compound, symmetry, theory, result
rhombohedral Ba₂BiTaO₆, -, r2SCAN meta-GGA, volume 15.8 Å³/atom
monoclinic CdHgZn₂Se₄, "Cm, monoclinic", HSE06 hybrid DFT, lattice constant a 15.48 Å; lattice constant b 4.178 Å; lattice constant c 7.276 Å; density 6.047 g/cm³; mean distance to the nearest neighbour 2.522 Å; β of the conventional cell 117.6 °
rhombohedral Hf₂SnN, "R3̄m, rhombohedral", HSE06 hybrid DFT, lowest optical phonon at the zone centre (negative if imaginary) 78.11 cm⁻¹
tetragonal RhPtCu₄, "P4/mmm, tetragonal", optB86b-vdW, volume 12.7 Å³/atom